r²SCAN run on MoZrN2 (P4/mmm, tetragonal), lattice parameters set to ZrHfN2 values finished: N(E) within ~0.2 eV of EF = 0.686 states/eV per atom, Fermi velocity averaged over the Fermi surface = 4.780 10⁵ m/s
GGA-PBE run on NbTi2Hf2N5 (Cm, monoclinic) finished: N(E) within ~0.2 eV of EF = 0.313 states/eV per atom
rev-vdW-DF2 run on W2O5 (Cmmm, orthorhombic) finished: N(E) within ~0.2 eV of EF = 0.265 states/eV per atom
GGA-PBEsol run on hexagonal MoP, -1% [11-20] uniaxial strain finished: N(E) within ~0.2 eV of EF = 0.376 states/eV per atom, Fermi velocity averaged over the Fermi surface = 6.409 10⁵ m/s, strain-induced change in total energy = 1.265 meV/atom, applied uniaxial stress (σ > 0 for tension) = -2.979 GPa
GGA-PBE run on ordered Hf0.5Zr0.5Si (Pmc21, orthorhombic), ε_biax = +1.6% in the (010) plane, all other strains zero finished: N(E) within ~0.2 eV of EF = 0.257 states/eV per atom, strain-induced change in total energy = 9.209 meV/atom, average in-plane stress (tensile positive) = 5.126 GPa
r²SCAN run on Ir2RhTa (P4/mmm, tetragonal), lattice parameters set to TaRhCo2 values finished: N(E) within ~0.2 eV of EF = 0.283 states/eV per atom, Fermi velocity averaged over the Fermi surface = 7.932 10⁵ m/s
GGA-PBEsol run on NiZrSi2 (Pmn21, orthorhombic), biaxial ε∥ = -0.75%, (100) plane finished: N(E) within ~0.2 eV of EF = 0.281 states/eV per atom, strain-induced change in total energy = 1.241 meV/atom, average in-plane stress (tensile positive) = -1.933 GPa
GGA-PBEsol run on HfN (P63/mmc, hexagonal), at a pressure of 5 GPa finished: N(E) within ~0.2 eV of EF = 0.249 states/eV per atom
GGA-PBE run on Sn2Au3Ag3 (P-6m2, hexagonal) finished: N(E) within ~0.2 eV of EF = 0.265 states/eV per atom
GGA-PBEsol run on MnCr3S4 (P2/m, monoclinic) (remark: not the ground state) finished: N(E) within ~0.2 eV of EF = 0.771 states/eV per atom, spin polarization near EF = -10.52 %, maximum local spin moment = 2.751 μ_B
GGA-PBE run on PbLi3 (Fm-3m, cubic), lattice parameters set to Li3Ge values finished: N(E) within ~0.2 eV of EF = 0.268 states/eV per atom, Fermi velocity averaged over the Fermi surface = 9.365 10⁵ m/s
vdW-DF-cx run on VTiSi4 (Amm2, orthorhombic), biaxial ε∥ = -2.4%, (010) plane (remark: doubtful: the k-mesh, or the interpolation on it, may be too coarse) finished: N(E) within ~0.2 eV of EF = 0.517 states/eV per atom
rev-vdW-DF2 run on MoNbS2Se2 (P-6m2, hexagonal), biaxial ε∥ = -1.5%, (0001) plane finished: N(E) within ~0.2 eV of EF = 0.507 states/eV per atom, strain-induced change in total energy = 6.791 meV/atom, average in-plane stress (tensile positive) = -3.533 GPa
GGA-PBEsol run on Ag4SrAsSb (R3m, rhombohedral) finished: N(E) within ~0.2 eV of EF = 0.152 states/eV per atom
r²SCAN run on B32 InLi finished: N(E) within ~0.2 eV of EF = 0.139 states/eV per atom
r2SCAN+rVV10 run on PtHfS2Te2 (Pm, monoclinic), biaxial ε∥ = +1%, (001) plane (remark: doubtful) finished: N(E) within ~0.2 eV of EF = 0.090 states/eV per atom
GGA-PBE run on CuCo (R-3m, rhombohedral), -1.5% [11-20] uniaxial strain finished: N(E) within ~0.2 eV of EF = 0.930 states/eV per atom, Fermi velocity averaged over the Fermi surface = 3.530 10⁵ m/s, spin polarization near EF = -64.10 %, maximum local spin moment = 1.601 μ_B, strain-induced change in total energy = 2.017 meV/atom, applied uniaxial stress (σ > 0 for tension) = -3.785 GPa
r2SCAN+rVV10 run on WVO5 (I4mm, tetragonal), at a pressure of 20 GPa finished: N(E) within ~0.2 eV of EF = 0.275 states/eV per atom
LAK run on monoclinic Cr3S4 (remark: not the ground state) finished: N(E) within ~0.2 eV of EF = 0.186 states/eV per atom, spin polarization near EF = 86.43 %, maximum local spin moment = 3.471 μ_B [measured: ordered moment = 2.3 μB (monoclinic, for Cr, neutron diffraction)]
GFN1-xTB (tight binding) run on anti-CdI2-type Ti2O (P-3m1) finished: N(E) within ~0.2 eV of EF = 2.047 states/eV per atom, Fermi velocity averaged over the Fermi surface = 0.810 10⁵ m/s
r²SCAN run on Sn2Cu3Ni2Co (Pm, monoclinic), -3% [100] uniaxial strain finished: N(E) within ~0.2 eV of EF = 0.584 states/eV per atom, strain-induced change in total energy = 4.997 meV/atom, applied uniaxial stress (σ > 0 for tension) = -3.796 GPa
TPSS run on Ta2NbMoC4 (C2/m), +1.5% biaxial strain in the (100) plane, other dimensions held finished: N(E) within ~0.2 eV of EF = 0.315 states/eV per atom
GGA-PBEsol run on ZrAgSi2 (P4/nmm), +3.6% shear strain between [110] and [001] finished: N(E) within ~0.2 eV of EF = 0.406 states/eV per atom, strain-induced change in total energy = 5.747 meV/atom, τ = 3.079 GPa
r²SCAN run on RhSc (Pm-3m, cubic), lattice parameters set to YRh values finished: N(E) within ~0.2 eV of EF = 0.480 states/eV per atom, isotropic shear modulus μ (Hill approximation) = 31.93 GPa, E_VRH = 81.19 GPa, C11 = 115.5 GPa, C12 = 31.11 GPa, C44 = 26.47 GPa